Calculated properties

Within scalar-relativistic r2SCAN, an isolated pair of neutral H and Ti atoms (lowest electronic state found, the interaction energy over the bare nuclei's repulsion) (remark: not checked against measurements; r2SCAN's free Ti atom has a configuration that isn't the lowest in CCSD(T)) is found to have a screening function of the repulsive pair potential at 0.8 Å of 0.0359, a screening function of the repulsive pair potential at 0.9 Å of 0.0243, a screening function of the repulsive pair potential at 1 Å of 0.0149, a screening function of the repulsive pair potential at 1.1 Å of 0.00732, a screening function of the repulsive pair potential at 1.2 Å of 0.00115 and a screening function of the repulsive pair potential at 1.3 Å of -0.00376.
the gas-phase reaction Mg(acac)2(SMe2) → Mg(acac)2 + Me2S (acac: acetylacetonato) was studied in PBE0-D3(BJ) (remark: not checked against measurements), where its bond dissociation enthalpy (BDE) at 298 K equals 35.4 kJ/mol and its entropy of reaction, ΔS_rxn (T = 298 K, P = 1 bar) equals 147 J/(mol K).
Within PBE0-D3(BJ)//ωB97X-D3(BJ), the gas-phase dissociative ionization e⁻ + PdOBr → PdBr + O⁺ + 2 e⁻ (remark: not checked against measurements) is found to have a thermodynamic threshold energy at 0 K of 16.32 eV.
Within B3LYP-D4/C-PCM, the aqueous SiH3-H + F⁻ reaction (Si–H scission) (explicit solvation by 3 further H2O, 1 mol dm⁻³ etchant, by an associative mechanism) (remark: this method missed its lab check) is found to have a Gibbs energy change at 25 °C on going from the structure at the foot of the ωB97M-V barrier to the one at its top of 117.7 kJ/mol.
The band of the antisymmetric N-H stretch of weakly hydrogen-bonded NH2 bonded to Al (3 modes per cell) at the reacting site after the step N-H* + HfCl4 → N-HfCl3* + HCl on AlN(10-10) surface with each top-layer Al capped by one NH2 and each top-layer N by one H (cell area 0.9 nm²) was studied in r2SCAN+rVV10 (remark: noisy force constants; the product may have lower forms), where its intensity-weighted mean harmonic frequency equals 3551 cm-1 and its harmonic wavenumber with deuterium substituted for hydrogen equals 2612 cm-1.
a free-standing (111) film of 4 cation layers cut from cubic (fluorite, Fm-3m) CeO2 (bare) was studied in r2SCAN+rVV10 (remark: not checked against measurements), where its average cation Bader charge in cation layer 1 from the surface (averaged over both surfaces) equals 2.37 e and its average cation Bader charge in cation layer 2 from the surface (averaged over both surfaces) equals 2.39 e.
GaN (wurtzite), Sc content 25% of cation sites ((0001) layer under equibiaxial strain of -2%, one Ga36Sc12N48 special quasi-random cell, domain-wall-free polarity inversion through the h-BN-like layered structure) was studied in r2SCAN (remark: the same calculation in r2SCAN+rVV10 missed its lab check; real films switch at far lower fields), where its theoretical intrinsic coercivity from the steepest slope of the polarization-reversal path, forward equals 37.3 MV/cm and its intrinsic coercive field from max. dE/dP along the path, backward switching equals 38.0 MV/cm.
the scission by aqueous H2PO4⁻ of the Ti–N bond in a Ti(OH)3-NHTi(OH)3 cluster modeling the oxidized surface of titanium nitride (3 additional explicit H₂O, etchant at 1 mol L⁻¹, path starting with binding of the new group at the metal center) was studied in ωB97M-V/SMD//B3LYP-D4 (remark: this method missed its lab check; includes the metal's uptake of water; the metal may hold too few waters; forms with a further bridge, which can be much lower, were left out), where its ΔG(separated reactants → reactant complex) at 25 °C equals -3.0 kJ/mol, its Gibbs free energy change at 25 °C from the separated reactants to transition state 1 (Ti-O bond-forming step) equals -2.8 kJ/mol, its G_rel of the intermediate after coordination of a new non-water ligand to the metal and before bond cleavage (25 °C, reference: separated reactants) equals -56.0 kJ/mol, its Gibbs free energy change ΔG on going from the separated reactants to the second TS (Ti–N scission) at 25 °C equals -22.0 kJ/mol and its product-complex free energy at 25 °C, referenced to the free reactants equals -79.4 kJ/mol.
gaseous POI (name: iodooxophosphorus) was studied in ωB97M-V//ωB97X-D3(BJ), where its I 5p character of the vertically ionized orbital equals 80 %, its P 3p character of the vertically ionized orbital equals 6 %, its P 3s character of the vertically ionized orbital equals 6 %, its O 2p character of the vertically ionized orbital equals 5 % and its rms radius of the orbital vacated by ionization without geometry relaxation equals 1.8 angstrom.
Within r2SCAN+rVV10, W(NtBu)2(NMe2)2 adsorbed on hydroxylated bixbyite Y2O3(111), with 3.1 bridging OH per nm² (non-dissociative adsorption, θ = 0.52 nm⁻²) (remark: a bond of the surface opens) is found to have a net Bader charge of the adsorbate of -0.19 e and an adsorption-induced vacuum level shift of -0.10 eV.
Within PBEsol, the band of the Si-H stretch of SiH bonded to three Si (2 modes per cell) at the reacting site after the step Si2H6(g) → SiH3* + SiH3* (at two bonded surface atoms (bare Ge and bare Ge)) on H/Si(110) (H-capped everywhere but the reacting site) (cell area 1.3 nm²) (remark: not checked against measurements; the product may have lower forms; rough, from few k-points) is found to have an infrared band strength per cell, summed over the two in-plane axes of 230 km/mol.
Within B2GP-PLYP-D3(BJ)//ωB97X-D3(BJ), the gas-phase dissociative ionization e⁻ + CH2tBu → CH3C(CH)(CH3)2 + H⁺ + 2 e⁻ (parent molecule: neopentyl radical) (remark: not checked against measurements; a ground state's spin is unsure) is found to have a thermodynamic threshold energy at 0 K of 18.14 eV.